* ordered ReS1.5Se0.5 (Cm): DFT (LDA) (remark: doubtful: it includes the strain energy of another functional's geometry) E_f -0.46 eV/atom
* Sn2Ge2SeS2Te (P1): DFT (r2SCAN) (remark: doubtful: it includes the strain energy of another functional's geometry) E_f -0.24 eV/atom
* Ge2HfTiO6 (P4/mmm): MACE-MPA-0 (machine-learned potential) E_f -2.19 eV/atom
* BaMo2As2 (I4/mmm): SevenNet-l3i5 (machine-learned potential) E_f -0.55 eV/atom
* SrGe2V2O8 (P-3c1): PBE+U E_f -2.44 eV/atom
* ordered ZnS0.5Te0.5 (Cm): MS2 (remark: doubtful: it includes the strain energy of another functional's geometry) E_f -0.55 eV/atom
* LaYSc2O6 (R32): DFT-PBEsol (remark: doubtful: it includes the strain energy of another functional's geometry) E_f -3.55 eV/atom
* CrSe2 (P-3m1): MACE-MPA-0 (machine-learned potential) (remark: doubtful: it includes the strain energy of another functional's geometry) E_f -0.45 eV/atom
* Mo2SSe2Te (P3m1): PET-MAD-S 1.6 (machine-learned potential) (remark: doubtful: it includes the strain energy of another functional's geometry) E_f -0.66 eV/atom
* Th2BiPTe2 (P-4m2): DFT (r2SCAN) E_f -1.16 eV/atom
* Sr2LaTaO6 (P4/mmm): PW91 E_f -2.88 eV/atom
* TiTaC2 (Pmm2): DFT-PBEsol E_f -0.20 eV/atom